DFT results

formula & space group & method & formation energy [eV/atom] & experiment \\
\hline
orthorhombic Co$_2$Si & - & r2SCAN meta-GGA & -0.32 & formation enthalpy = -115 kJ/mol (298 K) \\
SrAl$_2$TeO$_6$ & C2/c, monoclinic & r2SCAN meta-GGA & -2.66 & - \\